formula	space group	case	theory	remark	substitution energy [eV]
Li6Cl5Br	P2/m	F substituting for Cl (site 2 of 3), 1 in 10	PW91	doubtful: it includes the strain energy of another functional's geometry	-1.5
Cl₂MoP₂W	#156	Se_Cl defect (next to 3 Mo), substitution level 1/8	PBE+D3(BJ)	-	0.5
CuGaSb₂Te₅	#156	Bi_Te defect (site 5 of 5), substitution level 1/20	SevenNet-0 (machine-learned potential)	doubtful: it includes the strain energy of another functional's geometry	0.5
Pb2SeTe	P-1	P substituting for Se, 1 in 8	r²SCAN+rVV10	doubtful: it includes the strain energy of another functional's geometry	1.9
La₅O₉Y	#8	N_O defect (site 1 of 9), substitution level 1/18	SevenNet-0+D3(BJ) (machine-learned potential)	-	5.0
NiO	R-3m	Cu substituting for Ni, 1 in 14	PW91	doubtful: it includes the strain energy of another functional's geometry	0.7
chalcopyrite CuInSe2	I-42d	Pb substituting for In, 1 in 8	r²SCAN+rVV10	-	1.2
BInN₂	#115	Pb_In defect, substitution level 1/8	PET-OMat-S (machine-learned potential)	-	2.4
CGeSi₂	#156	N_C defect (site 2 of 2), substitution level 1/8	LDA	doubtful: it includes the strain energy of another functional's geometry	-0.8
ordered NbAs₀.₅P₀.₅	#44	Si_As defect, substitution level 1/9	PBE	-	0.8
ordered Ge₀.₅Si₂.₅N₄	#6	C_N defect (site 7 of 8), substitution level 1/16	SevenNet-0 (machine-learned potential)	-	3.3
GaN₃ScY	#156	Si_Ga defect, substitution level 1/4	PBEsol	-	-0.4
CuLaSi	#194	Ga_Si defect, substitution level 1/8	PET-MAD-S 1.6 (machine-learned potential)	-	0.6
nickel cobalt sulfide	#141	Cr_Ni defect, substitution level 1/4	r2SCAN	doubtful: it includes the strain energy of another functional's geometry	0.1
face-centered cubic ruthenium	-	Fe_Ru defect, substitution level 1/27	SevenNet-l3i5 (machine-learned potential)	-	0.9
ordered Sn₀.₂Si₀.₈C	#156	Ge_Si defect (site 4 of 4), substitution level 1/16	r2SCAN	-	1.2